crystal & space group & case & experiment & theory & remark & formation energy [eV/atom] \\
\hline
iron boride Fe$_5$B$_2$ & #65 & - & - & SevenNet-0 (machine-learned potential) & - & -0.23 \\
U3O8 & P-62m & started as Amm2 & U3O8 (Amm2): formation enthalpy -854.4 kcal/mol (298 K, combustion calorimetry) & DFT-PBEsol & - & -3.15 \\
La$_3$Sb$_2$Te & #164 & - & - & DFT-r2SCAN & - & -1.67 \\
Mg$_2$TeCl$_2$ & #164 & - & - & rev-vdW-DF2 & - & -1.50 \\
Co$_4$STe$_3$ & #99 & - & - & TM & doubtful: it includes the strain energy of another functional's geometry & -0.17 \\
Ti$_4$GaSiC$_2$ & #187 & - & - & DFT-r2SCAN & - & -0.89 \\
Fe-Pt-Ni compound FePt$_6$Ni & #123 & - & - & SCAN & doubtful: it includes the strain energy of another functional's geometry & -0.29 \\
Rb$_2$KNaCu$_2$As$_2$ & #6 & - & - & DFT-HSE06 & - & -0.39 \\
Ti2ZrSe5Te & P3m1 & - & - & rMS-RPBEl & doubtful: it includes the strain energy of another functional's geometry & -1.09 \\
Fe3In & P63/mmc & - & - & DFT-r2SCAN & - & 0.09 \\
titanium tungsten germanide TiW$_2$Ge$_2$ & #127 & - & - & WC & doubtful: it includes the strain energy of another functional's geometry & -0.01 \\
Y$_2$TeO$_6$ & #121 & - & - & DFT-r2SCAN & - & -2.59 \\